Computed values

At the DFT-HSE06 level, AuOCl (R-3) shows a theoretical widest gap near the Fermi level of 2.353 eV and a theoretical gap between filled and empty levels of 2.353 eV.